First-principles data

DFT (PBEsol) run on tetragonal ZrAu intermetallic (#123), platinum replacing gold (Pt_Au), 1 in 16 finished: ΔE_sub = -0.7 eV
DFT (PBEsol) run on rhombohedral ordered In0.5Al0.5Sb (#160), lead replacing aluminum (Pb_Al), 1 in 7 finished: ΔE_sub = 0.9 eV
PET-OMAD-S (machine-learned potential) run on trigonal tantalum disilicide (#151), antimony replacing tantalum (Sb_Ta), 1 in 9 finished: ΔE_sub = 5.3 eV
hybrid DFT (HSE06) run on rhombohedral Y2C3N6 (#167), indium replacing yttrium (In_Y), 1 in 8 (remark: doubtful: it includes the strain energy of another functional's geometry) finished: ΔE_sub = 5.3 eV
vdW-DF3-opt2 run on monoclinic rubidium copper oxide RbCuO2 (#15), cesium replacing rubidium (Cs_Rb), 1 in 8 finished: ΔE_sub = 0.0 eV
r²SCAN+SOC run on monoclinic copper tin antimonide CuSn2Sb3 (#9), lead replacing tin (Pb_Sn) (site 2 of 2), 1 in 12 (remark: doubtful: it includes the strain energy of another functional's geometry) finished: ΔE_sub = 0.3 eV
hybrid DFT (HSE06) run on monoclinic WMo2Al8 intermetallic (#12), gallium replacing aluminum (Ga_Al) (next to 8 Al, 3 Mo and 1 W), 1 in 24 finished: ΔE_sub = 0.3 eV
rVV10 run on ZrTaSn2S8 (P2/m), In substituting for Sn (site 2 of 2), 1 in 4 finished: ΔE_sub = 0.2 eV